Task: estimate the DFT-r2SCAN result for the (101̄) monoclinic Ga₂S₃ surface.
Answer: surface energy 0.50 J/m²

Q: What does DFT-r2SCAN give for the (11-20) surface of La5CuBi3 (P63/mcm)?
A: The surface energy is 0.77 J/m².

Q: What does DFT-r2SCAN give for the (011) face of Sc-Mg-Ru compound Sc₆MgRu₅ (Immm, #71)?
A: The surface energy is 1.55 J/m².

Q: What does DFT-r2SCAN give for the (0001) face of rubidium cadmium arsenide (RbCd₄As₃) (R3̄m, #166)?
A: The surface energy is 0.39 J/m².

Task: estimate the r2SCAN+rVV10 result for the (110) rocksalt GaTe surface.
Answer: surface energy 0.46 J/m²

Task: estimate the DFT-r2SCAN result for the (010) surface of CaAl2O4 (P21/c).
Answer: surface energy 1.54 J/m²

Task: estimate the DFT-r2SCAN result for the (110) face of cerium telluride (Ce₃Te₄) (I4̄3d, #220).
Answer: surface energy 0.58 J/m²

Q: What does DFT-PBEsol give for the (101) face of cobalt silicide (CoSi₄) (I4/mmm, #139) (without spin polarization)?
A: The surface energy is 1.32 J/m².

Task: estimate the DFT-r2SCAN result for the (001) surface of Sr2AlO3Br (P21/c).
Answer: surface energy 0.36 J/m²

Q: What does DFT-r2SCAN give for the (211) face of rhodium germanide (Rh₃Ge₇) (Im3̄m, #229)?
A: The surface energy is 0.84 J/m².

Task: estimate the DFT-r2SCAN result for the (010) face of zirconium aluminum germanide (Zr₂AlGe) (P2₁/m, #11).
Answer: surface energy 1.87 J/m²

Task: estimate the DFT-r2SCAN result for the (311̄) Cu₂CdGeTe₂Se₂ surface (C2, #5) (remark: may be polar).
Answer: surface energy 0.42 J/m²

Q: What does DFT-PBEsol give for the (101̄0) Bi₆SbO₁₂ surface (R3̄, #148)?
A: The surface energy is 0.40 J/m².

Q: What does DFT-r2SCAN give for the (111) AgGe₃₂Si₃₁ surface (P4̄3m, #215)?
A: The surface energy is 1.34 J/m².

Q: What does DFT-r2SCAN give for the (310) face of magnesium nickel sulfide (Mg₁₅NiS₁₆) (Im3̄m, #229)?
A: The surface energy is 0.69 J/m².

Task: estimate the DFT-r2SCAN result for the (001) surface of ZrAg2Si2 (I4/mmm).
Answer: surface energy 1.02 J/m²